WMoIrCo5 [No. 38] by vdW-DF-cx → net magnetic moment μ 0.19 μB/atom
TaTiSi2, (010) film, about 10 Å thick (on the ordered crystal's own axes), with V for the outermost Ta by r2SCAN meta-GGA → net magnetic moment μ 0.31 μB/atom
CdMnTe2 [R3m] by vdW-DF2 (remark: not the ground state) → net magnetic moment μ 1.25 μB/atom
PdCrSb2, (10-10) thin film, thickness ≈ 7 Å by DFT (PBEsol) → net magnetic moment μ 0.77 μB/atom
HfNbVTiO8 [No. 47] by HSE06 hybrid DFT → net magnetic moment μ 0.16 μB/atom
wolframite nickel tungstate, (001) surface plane, 9.8 Å thick by HSE06 hybrid DFT → net magnetic moment μ 0.33 μB/atom
FeCoB2 [No. 119], (100) surface plane, 5.8 Å thick by DFT (PBEsol) → net magnetic moment μ 0.39 μB/atom
Na2LiNi3O6 [No. 2], (001) surface plane, 6.2 Å thick by DFT (PBEsol) → net magnetic moment μ 0.25 μB/atom